| crystal | symmetry | system | method | calculated energy band gap [eV] |
|---|---|---|---|---|
| ordered Sn<sub>0.5</sub>Ge<sub>0.25</sub>Si<sub>0.25</sub> | P3m1, trigonal | biaxially strained by +1.5% in the (0001) plane, cell otherwise fixed | hybrid DFT (HSE06) | 0.0 |